First-principles data

Ba2IrPtGe [P4/nmm], neutral Pt vacancy, 30-atom cell | HSE | N(E) within ~0.4 eV of EF 0.350 states/eV per atom
Y4BiTe3 [Cmmm, No. 65] | DFT-LDA | N(E) within ~0.4 eV of EF 0.536 states/eV per atom
LaNiCu2 [P63/mmc, No. 194], Y on the La site, 25% Y-doped | rSCAN | N(E) within ~0.4 eV of EF 0.645 states/eV per atom
Na2TcI6 [R-3, No. 148], Br on the I site, substitution level 1/24 | r2SCAN+rVV10 | N(E) within ~0.4 eV of EF 0.825 states/eV per atom
ZrNi6Ge6 [P-31m] | HSE | N(E) within ~0.4 eV of EF 0.425 states/eV per atom
Ti2PdAl8 [P4/mmm, No. 123], Mg on the Ti site, substitution level 1/8 | optB88-vdW | N(E) within ~0.4 eV of EF 0.458 states/eV per atom
Pt2CuAl6 [Immm, No. 71], neutral Al-on-Cu antisite defect, 36-atom simulation cell | r²SCAN (remark: doubtful) | N(E) within ~0.4 eV of EF 0.366 states/eV per atom
Pt3Sn4 [R-3m, No. 166] | LAK | N(E) within ~0.4 eV of EF 0.298 states/eV per atom
Pt3S2Se2Te2 [Cm, No. 8], neutral S interstitial, 36-atom simulation cell | HSE06+D3(BJ) | N(E) within ~0.4 eV of EF 0.148 states/eV per atom
Ag2ZnAsS4 [I-4, No. 82], Se on the As site, substitution level 1/4 | GGA-PBEsol | N(E) within ~0.4 eV of EF 0.245 states/eV per atom
BaMg6Ag4 [P-6m2], neutral Mg vacancy (11-fold site), 33-atom cell | r2SCAN+SOC | N(E) within ~0.4 eV of EF 0.499 states/eV per atom
Sc2Hf2Co3 [R-3m, No. 166] | r2SCAN+SOC | N(E) within ~0.4 eV of EF 0.469 states/eV per atom
Nb2MoCrN4 [Pm, No. 6], neutral N vacancy (next to 3 Mo and 3 Nb), 32-atom simulation cell | r2SCAN+rVV10 | N(E) within ~0.4 eV of EF 0.313 states/eV per atom | total magnetization of the cell 0.090 Bohr magnetons | highest spin moment of any atom 2.374 Bohr magnetons
Ni8Au3 [C2/m, No. 12] | GGA-PBEsol | N(E) within ~0.4 eV of EF 1.462 states/eV per atom | spin polarization P close to the Fermi level -55.06 % | highest spin moment of any atom 0.631 Bohr magnetons
Y2HfIr3 [P4/mmm, No. 123], Ag on the Ir site (12-fold site), substitution level 1/27 | r²SCAN (remark: doubtful) | N(E) within ~0.4 eV of EF 0.421 states/eV per atom
Zr3V2Ag [P4/mmm, No. 123] | WC | N(E) within ~0.4 eV of EF 1.385 states/eV per atom
YbSi3 [I4/mmm, No. 139], neutral B at an interstitial site, 64-atom simulation cell | DFT-LDA | N(E) within ~0.4 eV of EF 0.344 states/eV per atom
MgMoPt6 [P4/mmm, No. 123], neutral Pt vacancy (next to 4 Mo and 8 Pt), 32-atom simulation cell | GGA-PBEsol | N(E) within ~0.4 eV of EF 0.658 states/eV per atom
VNi [Pnma, No. 62], Ti on the vanadium site (10-fold site), substitution level 1/16 | GGA-PBEsol | N(E) within ~0.4 eV of EF 1.014 states/eV per atom
Nb6Mo5Rh [C2/m, No. 12], neutral Rh-on-Mo antisite defect (site 2 of 3), 24-atom simulation cell | HSE | N(E) within ~0.4 eV of EF 0.394 states/eV per atom
HfZr4NbN6 [P3m1, No. 156], P on the N site (site 6 of 6), substitution level 1/18 | HSE | N(E) within ~0.4 eV of EF 0.274 states/eV per atom
Pt2Cu3 [P42/m, No. 84], Ga on the Pt site, substitution level 1/12 | DFT-LDA | N(E) within ~0.4 eV of EF 0.511 states/eV per atom
Ru3NiAl6 [Amm2], neutral Al vacancy (site 1 of 6), 30-atom cell | WC (remark: doubtful: the average over energy may be far from the value at the Fermi level itself, and can even change the other way) | N(E) within ~0.4 eV of EF 0.368 states/eV per atom
RuCd6 [Fm-3m, No. 225] | r²SCAN | N(E) within ~0.4 eV of EF 0.408 states/eV per atom
Ba2Al7Ge [P-4m2], Si substituting for Al (site 3 of 5), 1 in 28 | HISS | N(E) within ~0.4 eV of EF 0.203 states/eV per atom
V7Zn [R-3m] | r²SCAN | N(E) within ~0.4 eV of EF 1.133 states/eV per atom
WTi5C4Si2 [P3m1] | TM | N(E) within ~0.4 eV of EF 0.305 states/eV per atom
lanthanum aluminum germanide (LaAlGe) [P63/mmc, No. 194], neutral La vacancy (site 2 of 2), 48-atom simulation cell | optB88-vdW | N(E) within ~0.4 eV of EF 0.285 states/eV per atom
Cu6NbWTe8 [P-4m2], neutral Cu vacancy (site 2 of 3), 32-atom cell | HSE (remark: doubtful: a missing or small moment may come from starting with too little spin, or none) | N(E) within ~0.4 eV of EF 0.353 states/eV per atom
trivanadium tetrasulfide (V3S4) [P63/m, No. 176] | revTPSS | N(E) within ~0.4 eV of EF 0.553 states/eV per atom
YbAgGe [P-62m] | r²SCAN (remark: doubtful) | N(E) within ~0.4 eV of EF 4.141 states/eV per atom
fcc copper | HSE | N(E) within ~0.4 eV of EF 0.247 states/eV per atom